When the reaction O-WCl4* + BEt3 → O-WEtCl3* + BEt2Cl (ligand swap with a co-reactant; following O-H* + WCl5 → O-WCl4* + HCl; the grafted W is bonded to one O and one OH of the surface) on α-cristobalite SiO2(101) with single silanols (one OH per surface Si) at 4.9 per nm² (1.63 nm² cell) is calculated with r2SCAN+rVV10 (remark: the reference surface relaxed to a lower form), the R(W-C) in the transition-state geometry, new bond is 2.27 Å, the R(B-Cl) in the transition-state geometry, new bond is 1.90 Å, the R(C-B) in the transition-state geometry, bond broken is 2.20 Å, the R(W-Cl) in the transition-state geometry, bond broken is 2.50 Å and the lower bound on the imaginary vibrational wavenumber of the transition state is 126 cm^-1.